Simulation summary

According to r²SCAN, the V-W-Cr compound VW3Cr4 in P4/mmm, tetragonal has an unscreened Drude plasma frequency ħω_p of 5.12 eV, a lowest of the three principal unscreened plasma energies of 4.77 eV, an opaque-surface solar absorptance α_sol of 39 %, a daylight transmittance of a 10 nm film of 12 %, a hyperbolic window width of 0.00 eV and a mean imaginary dielectric constant ε₂ due to interband transitions at wavelengths of 800 to 2500 nm of 31. According to r²SCAN, the calcium rhodium carbide Ca3RhC4 in C2/m, monoclinic has an unscreened Drude plasma frequency ħω_p of 2.53 eV, a lowest of the three principal unscreened plasma energies of 1.53 eV, a lowest plasmon energy ħω_pl of 10.25 eV, an opaque-surface solar absorptance α_sol of 67 %, a daylight transmittance of a 10 nm film of 53 % and a hyperbolic window width of 0.42 eV. According to r²SCAN, GdCo4B in P6/mmm has an unscreened Drude plasma frequency ħω_p of 3.12 eV, a lowest of the three principal unscreened plasma energies of 2.59 eV, a lowest plasmon energy ħω_pl of 15.30 eV, a LSPR quality factor −ε′/ε″ (λ = 633 nm) of 0.10, an opaque-surface solar absorptance α_sol of 40 % and a daylight transmittance of a 10 nm film of 21 %. According to r²SCAN, CaPt5P in P4/mmm has an unscreened Drude plasma frequency ħω_p of 4.42 eV, a lowest of the three principal unscreened plasma energies of 4.19 eV, an opaque-surface solar absorptance α_sol of 43 %, a daylight transmittance of a 10 nm film of 17 %, a hyperbolic window width of 0.00 eV and a mean imaginary dielectric constant ε₂ due to interband transitions at wavelengths of 800 to 2500 nm of 26. According to r²SCAN, the Ba-Mg-Al compound BaMg3Al in P2_1/m, monoclinic has an unscreened Drude plasma frequency ħω_p of 3.12 eV, a lowest of the three principal unscreened plasma energies of 2.02 eV, a lowest plasmon energy ħω_pl of 9.90 eV, a LSPR quality factor −ε′/ε″ (λ = 633 nm) of 0.35, an opaque-surface solar absorptance α_sol of 35 % and a daylight transmittance of a 10 nm film of 19 %. At the r²SCAN level, the zirconium nickel silicide Zr2Ni3Si5 in Ibam, orthorhombic shows an unscreened Drude plasma frequency ħω_p of 2.49 eV, a lowest plasmon energy ħω_pl of 19.09 eV, an opaque-surface solar absorptance α_sol of 44 %, a daylight transmittance of a 10 nm film of 23 %, a hyperbolic window width of 0.00 eV and a mean imaginary dielectric constant ε₂ due to interband transitions at wavelengths of 800 to 2500 nm of 42. At the r2SCAN+rVV10 level, V3InSb5 in P6/mmm shows an unscreened Drude plasma frequency ħω_p of 2.68 eV, a lowest plasmon energy ħω_pl of 15.55 eV, an opaque-surface solar absorptance α_sol of 47 %, a daylight transmittance of a 10 nm film of 26 % and a mean imaginary dielectric constant ε₂ due to interband transitions at wavelengths of 800 to 2500 nm of 32. At the r2SCAN+rVV10 level, the lanthanum silver antimonide La4Ag5Sb7 in I-42m, tetragonal shows an unscreened Drude plasma frequency ħω_p of 3.38 eV, a lowest of the three principal unscreened plasma energies of 0.61 eV, a lowest plasmon energy ħω_pl of 13.00 eV, an opaque-surface solar absorptance α_sol of 51 %, a daylight transmittance of a 10 nm film of 29 % and a hyperbolic window width of 0.34 eV.